Calculated properties

Formula	System	Theory	Remark	Mean reaction energy between zero coverage and this coverage [eV]	Mean ΔE_rxn from 7.7 nm⁻² up to this coverage [eV]
rearranged form of bare C54-TiSi2(001), after adsorbing 11.5 N per nm²	reaction 1/2 N2(g) → N(surface), 1.57 nm² cell	r2SCAN+rVV10	not checked against measurements; a rebuilt layer, which a real surface needn't reach	-1.71	-1.82